Computed values

Q: What does DFT (r2SCAN) give for YRh3Si2 [P6/mmm, #191]?
A: The D(E) averaged from about 0.2 eV below to about 0.2 eV above E_F is 0.270 states/eV per atom.

Q: What does DFT (r2SCAN) give for Mo3Pt3Co2 [Pmm2, #25]?
A: The D(E) averaged from about 0.2 eV below to about 0.2 eV above E_F is 0.772 states/eV per atom, the spin polarisation near the Fermi level is -20.43 % and the maximum local spin moment is 1.822 μ_B.

Q: What does HSE03 give for Y4CNS2 [P2/m] (+0.8% biaxial strain in the (001) plane)?
A: The D(E) averaged from about 0.2 eV below to about 0.2 eV above E_F is 0.201 states/eV per atom, the strain-induced change in total energy is 1.761 meV per atom and the mean in-plane normal stress in the tension-positive convention is 1.973 GPa.

Q: What does DFT (LDA) give for Nb2Mn [I4/mmm]?
A: The D(E) averaged from about 0.2 eV below to about 0.2 eV above E_F is 0.554 states/eV per atom and the average v_F is 5.698 10⁵ m/s.

Q: What does PBEsol+SOC give for TiIrCoPt [F-43m, #216]?
A: The D(E) averaged from about 0.2 eV below to about 0.2 eV above E_F is 1.442 states/eV per atom, the maximum local spin moment is 1.309 μ_B and the largest absolute orbital contribution to an atom's magnetic moment is 0.061 μ_B.

Task: estimate the r²SCAN+rVV10 result for Rh7Ag [Fm-3m, #225] (biaxially strained by +1.2% in the (001) plane).
Answer: D(E) averaged from about 0.2 eV below to about 0.2 eV above E_F 1.463 states/eV per atom, strain-induced change in total energy 4.284 meV per atom and mean in-plane normal stress in the tension-positive convention 4.032 GPa

Task: estimate the rev-vdW-DF2 result for CaLaIrZn [Amm2, #38] (-2.25% uniaxial deformation along [001]).
Answer: D(E) averaged from about 0.2 eV below to about 0.2 eV above E_F 0.669 states/eV per atom and average v_F 3.662 10⁵ m/s

Task: estimate the rev-vdW-DF2 result for NbSiSe [P4/nmm, #129] (biaxially strained by -1.6% in the (001) plane).
Answer: D(E) averaged from about 0.2 eV below to about 0.2 eV above E_F 0.447 states/eV per atom, strain-induced change in total energy 7.924 meV per atom and mean in-plane normal stress in the tension-positive convention -4.369 GPa

Task: estimate the N12 result for PbHg4S3Se2 [C2/m, #12] (with the lattice vectors of PbCd4S3Se2).
Answer: D(E) averaged from about 0.2 eV below to about 0.2 eV above E_F 0.138 states/eV per atom

Q: What does DFT (r2SCAN) give for GeSc2HfO6 [P-6m2] (on the lattice of CdSc2HfO6)?
A: The D(E) averaged from about 0.2 eV below to about 0.2 eV above E_F is 0.108 states/eV per atom.

Task: estimate the hybrid DFT (HSE06) result for Ta3MoN2 [P3m1, #156] ((0001)-plane biaxial strain: +3%, cell clamped out of plane).
Answer: D(E) averaged from about 0.2 eV below to about 0.2 eV above E_F 0.430 states/eV per atom, strain-induced change in total energy 39.96 meV per atom and mean in-plane normal stress in the tension-positive convention 15.89 GPa

Q: What does hybrid DFT (HSE06) give for ZrPd6Bi [P4/mmm, #123]?
A: The D(E) averaged from about 0.2 eV below to about 0.2 eV above E_F is 0.325 states/eV per atom.

Task: estimate the LDA (VWN) result for MgAuSb [P6_3/mmc, #194].
Answer: D(E) averaged from about 0.2 eV below to about 0.2 eV above E_F 0.275 states/eV per atom

Q: What does HISS give for AuTl [Pnma, #62] (remark: doubtful: it relaxed to a cell whose proportions differ from the given one's by over 8%)?
A: The D(E) averaged from about 0.2 eV below to about 0.2 eV above E_F is 0.289 states/eV per atom.

Task: estimate the optPBE-vdW result for Pd2AgGe [P4/mmm, #123] (with the lattice vectors of Pd2AgSn) (remark: doubtful: it relaxed to a cell whose proportions differ from the given one's by over 8%).
Answer: D(E) averaged from about 0.2 eV below to about 0.2 eV above E_F 0.604 states/eV per atom and average v_F 4.096 10⁵ m/s

Q: What does DFT (r2SCAN) give for HfNbSi2C4 [P3m1, #156]?
A: The D(E) averaged from about 0.2 eV below to about 0.2 eV above E_F is 0.357 states/eV per atom.